indium monoantimonide (F-43m, cubic), under uniaxial tension along [100], all other stress components relaxed by r2SCAN meta-GGA => distance between the In-Sb neighbours that the load stretches most (at 0% tensile strain) 2.840 Å, distance between the In-Sb neighbours that the load stretches most (at 1% tensile strain) 2.843 Å, distance between the In-Sb neighbours that the load stretches most (at 2.5% tensile strain) 2.848 Å, distance between the In-Sb neighbours that the load stretches most (at 5% tensile strain) 2.858 Å, distance between the In-Sb neighbours that the load stretches most (at 7.5% tensile strain) 2.870 Å, distance between the In-Sb neighbours that the load stretches most (at 10% tensile strain) 2.884 Å
InGaZnO4 (amorphous, low density, 5.53 g/cm³), Ga atom (bonded to 4 O at 1.78 to 1.92 Å), quenched, defect-free, sample ID 4 by LAK on r2SCAN geometries (remark: such values missed their lab check; a learned potential made the glass) => quadrupole coupling C_Q of ⁷¹Ga -26.7 MHz
gas-phase reaction La(OEt)3 + NH3 → La(NH2)(OEt)2 + EtOH by CCSD(T)//PBE0-D3(BJ) (remark: not checked against measurements) => reaction enthalpy at 298 K 86.7 kJ/mol
Ti-doped InGaZnO4 (R3m, 11.1% of Ga sites substituted, 1.4×10²¹ cm⁻³), Ga and Zn ordered into separate layers, periodic impurities in the neutral charge state, lattice vectors from r2SCAN before doping, SOC off by TASK on r2SCAN geometries (remark: not checked against measurements; dopant states pin the Fermi level, so the carrier count is an estimate) => mean energy of the lowest Ti d level in the conduction band (above the valence band edge) 3.91 eV, bottom of the lowest Ti d level in the conduction band (above the valence band edge) 3.84 eV, top of the lowest Ti d level in the conduction band (above the valence band edge) 3.93 eV, filling of the lowest Ti d level in the conduction band 6 %, share on Ti of the lowest Ti d level in the conduction band 79 %
hafnium zirconate (P-1, triclinic), Si dopant on a Hf site, atomically ordered alloy by r2SCAN with HSE06 band edges (remark: the host's gap may be too narrow; the carriers probably lie mostly on the host's atoms) => transition level above valence band (0/-1) 4.59 eV, transition level below conduction band (0/-1) 0.79 eV
the gas-phase dissociation AlF2I⁺ → AlFI + F⁺ by ωB97M-V//ωB97X-D3(BJ) (remark: not checked against measurements) => dissociation energy at 0 K 13.86 eV
HCN on (010)-oriented NiSi with a mixed Ni/Si terminating layer (crystal axes chosen so that b < a < c) by RPBE//rev-vdW-DF2 (remark: the same calculation in rev-vdW-DF2 missed its lab check on binding energies) => harmonic free energy of adsorption at 10 Pa (200 °C) 0.06 eV, harmonic free energy of adsorption at 10 Pa (300 °C) 0.31 eV, harmonic free energy of adsorption at 10 Pa (400 °C) 0.56 eV
aqueous conversion of [Ba(NH3)(H2O)8]²⁺ (capped square antiprismatic, singlet) to [Ba(NH3)(H2O)6]²⁺ (capped trigonal prismatic, singlet), H₂O(l) used to balance the equation by PBE0-D3(BJ)/SMD//B3LYP-D4 with no outer waters (remark: not checked against measurements) => standard Gibbs energy change at 25 °C -15.5 kJ/mol
elemental ruthenium (P63/mmc, hexagonal), foreign Si atom on the (0001) crystal face, Si adatom bound to the close-packed B-type step ({111}-like microfacet), one atom per 8.1 Å of step, unreconstructed stepped (01-19) surface, alternating A- and B-type steps, average terrace width 10.5 Å by GGA-PBEsol (remark: converged only to about 0.04 eV) => change in the work function from the clean surface's 0.05 eV
CH3CH* → CH3* + CH* on Al/Rh-terminated RhAl(110) by optB88-vdW//rev-vdW-DF2 (remark: the same calculation in rev-vdW-DF2 missed its lab check) => activation barrier from the adsorbed reactant 1.31 eV
α-cristobalite SiO2(101) with 4.9 single silanols per nm², Hf atom (in C6H18HfN3; bonded to 3 N, and to 2 O of the surface) of the adsorbed product of the step O-H* + HfCp(NMe2)3 → O-Hf(NMe2)3* + CpH, coverage 0.61 per nm² by r2SCAN on r2SCAN+rVV10 geometries (remark: the product may have lower forms) => Bader charge of Hf (ground state) 2.43 e, Bader charge of Hf (with the core hole, counting its charge) 2.47 e, adsorbate's gain of Bader electrons with the core hole (which overstates the charge transfer) 0.21
the gas-phase reaction CH3NHCH2CH2N(CH3)CH3 → CH3NHCH2CH2NCH3 + CH3 by r2SCAN+rVV10//PBE0-D3(BJ) (remark: not checked against measurements) => reaction enthalpy at 298 K 277.8 kJ/mol
copper (Fm-3m, cubic), substitutional-interstitial Al-O pair (Al on the Cu site), supercell of 108 sites, pair distance 3.24 Å, 3 shared host neighbours, O with 6 neighbouring Cu by r2SCAN meta-GGA (remark: not checked against measurements) => binding energy (positive if they attract) -0.067 eV
dissociation of cyclo[CH(SiH2)CHCHCHCH]* into cyclo[CH(SiH)CHCHCHCH]* and H* on the Ru/Si-terminated (110) slab of CsCl-type RuSi by RPBE//rev-vdW-DF2 (remark: not checked against measurements) => reaction energy (each species adsorbed separately) 0.19 eV
monoclinic ZrO2 (P21/c), Os on Zr's site, net spin 3 μB at charge +1 and 2 μB at charge 0 by DD-r2SCAN => mass-weighted displacement ΔQ between the charge states (+1/0) 1.41 amu^½ Å, largest displacement of an atom between the charge states (+1/0) 0.13 Å
gaseous IrHCpI(CO) by ωB97X-D3(BJ) => dipole moment 5.81 D
rutile TiO2 supercell (8 formula units) containing 1 oxygen vacancy and 2 Al substituting for Ti, lowest-energy arrangement considered, 0% biaxial epitaxial strain, (001) film, space group Cm, No. 8, ideal rutile axes ordered a ≤ b by PBEsol on r2SCAN+rVV10 geometries (remark: not checked against measurements) => mean Born effective charge of O along a -2.54 e, mean Born effective charge of O along b -2.54 e, mean Born effective charge of O along c -3.02 e
cobalt monosilicide (P213, cubic), freestanding 0.22-nm-thick (100)-oriented thin film, 4-atomic-layer slab, Co/Si termination on both sides, each cleaved 0.87 Å above the next Co/Si layer, in-plane current along the more conductive <100> direction at 300 K by PBEsol on rescaled r2SCAN geometries (remark: not checked against measurements; the relaxation wasn't fully converged; functionals differ widely on its moments) => ballistic conductance per width (Fermi level shifted by -0.2 eV) 2.49 G₀/nm, ballistic conductance per width (Fermi level shifted by -0.1 eV) 2.32 G₀/nm, ballistic conductance per width (Fermi level shifted by +0.1 eV) 3.16 G₀/nm, ballistic conductance per width (Fermi level shifted by +0.2 eV) 2.77 G₀/nm
initially bare bixbyite Y2O3(111), after adsorbing 1.5 HCl per nm², reaction HCl(g) → HCl(surface, split or whole), 1.94 nm² cell by (RPA+rSE)@PBEsol//r2SCAN+rVV10 (remark: not checked against measurements; rSE may overbind here) => mean reaction energy (from zero up to this coverage) -3.17 eV
gaseous MgCl(NEt2), name: chloro(diethylamido)magnesium by binary-encounter-Bethe (BEB) theory on Hartree-Fock orbitals with an ωB97M-V threshold (remark: not checked against measurements) => electron-impact ionization rate coefficient (Maxwellian electrons, kT = 2 eV) 7e-16 m³/s, electron-impact ionization rate coefficient (Maxwellian electrons, kT = 3 eV) 4.6e-15 m³/s, electron-impact ionization rate coefficient (Maxwellian electrons, kT = 5 eV) 2.7e-14 m³/s, electron-impact ionization rate coefficient (Maxwellian electrons, kT = 10 eV) 1.3e-13 m³/s
planar-constrained hexagonal h-Al0.83Sc0.17N with 16.7% of the cations replaced by Gd, fully relaxed Al32Sc8Gd8N48 supercell, one special quasi-random structure by GGA-PBEsol (remark: not checked against measurements) => energy relative to the wurtzite phase 134.0 meV per formula unit
the aqueous oxidation of the Si-Ge bond of SiHF2-GeH3 (a cluster model of SiGe) by HO2⁻, 3 further explicit waters, etchant at 1 mol/L, multistep oxidation by ωB97M-V/SMD//B3LYP-D4 (remark: this method missed its lab check; no saddle was found, so a constrained structure stands in for it) => electronic energy of the first transition state relative to the separated reactants (Si-O forms) -25.7 kJ/mol
metallic rhodium (Fm-3m, cubic), C_i migration, highest-energy TS for 3D migration, C neighbors: 4 Rh by r2SCAN meta-GGA => shortest C-Rh distance 1.83 Å, distance of C from the nearest ideal Rh site 1.56 Å, length of C's hop 1.64 Å
interstitial H in amorphous In-Ga-Zn oxide (In:Ga:Zn = 2:1:3), charge +1, as a hydroxyl whose O is bonded to Zn at 2.06 Å, In at 2.28 Å, In at 2.38 Å, with the next O 2.13 Å from H by r2SCAN meta-GGA (remark: a learned potential made the glass; this method's wavenumbers just missed their lab check) => harmonic O-H stretch wavenumber 3465 cm-1, O-H bond length 0.981 Å, Bader charge of H 0.60 e
bare Mo(110), C atom (in C6H18N3Ti; bonded to 3 H and N; C-N 1.44 Å) of the adsorbed product of the step Ti(NMe2)4 → Ti(NMe2)3* + NMe2*, coverage 0.89 per nm² by r2SCAN ΔSCF on r2SCAN+rVV10 geometries (remark: its lab check passed, but had no case like this; the product may have lower forms; the hole is probably overscreened in this small cell) => core-level C 1s binding energy (from the Fermi level, calibrated to one measured line) 285.68 eV
cleavage of the Ga–P bond by aqueous HF2⁻ in the Ga(OH)2(H2O)-PH2 cluster model of GaP, plus 3 explicit H2O, etchant conc. 1 M, route beginning with attachment of the incoming group to the metal by ωB97M-V/SMD//B3LYP-D4 (remark: this method missed its lab check; includes the metal's uptake of water; the metal may hold too few waters) => electronic energy of the reactant complex relative to the separated reactants -76.1 kJ/mol, electronic energy of the first transition state relative to the separated reactants (Ga-F forms and H transfer) -50.1 kJ/mol, electronic energy of the first intermediate relative to the separated reactants (with the bond whole and a new group other than water on the metal) -94.1 kJ/mol, electronic energy of the second transition state relative to the separated reactants (H transfer) -32.8 kJ/mol, electronic energy of the second intermediate relative to the separated reactants (with the bond whole and a new group other than water on the metal) -73.6 kJ/mol, electronic energy of the third transition state relative to the separated reactants (Ga-P breaks) -75.9 kJ/mol
gas-phase dissociation ZnEt2(NH3) → ZnEt2 + NH3 by B2GP-PLYP-D3(BJ)//ωB97X-D3(BJ) (remark: not checked against measurements) => bond dissociation energy at 0 K 0.30 eV
Cl2 adsorbed on bare W(110), coverage 0.88 per nm², reacted: split into 2 × Cl (on W), 1 Cl-Cl bond opened by RPBE => shortest bond from adsorbate Cl to surface W 2.52 Å
gaseous RuF(OH), name: fluoro(hydroxo)ruthenium by ωB97M-V//ωB97X-D3(BJ) => change in the anion's energy on relaxing from the neutral's geometry -0.13 eV
dissociative (e,2e) reaction of gas-phase SbHF2 leading to neutral SbF2 and the H⁺ ion by ωB97M-V//ωB97X-D3(BJ) (remark: not checked against measurements) => thermochemical threshold energy at 0 K 16.12 eV
amorphous phase of In-Ga-Zn-O with 1:3:6 cation stoichiometry, O atom (bonded to 2 Ga and 1 Zn at 1.82 to 2.04 Å) (the higher in coupling of 2 such), quenched, defect-free, sample ID 1 by HSE06 on r2SCAN geometries (remark: such values missed their lab check; a learned potential made the glass) => quadrupole coupling C_Q of ¹⁷O 5.71 MHz
gas-phase dissociation InF3(OMe2) → InF2(OMe2) + F by r2SCAN-D4//ωB97X-D3(BJ) (remark: not checked against measurements) => bond dissociation energy at 0 K 4.64 eV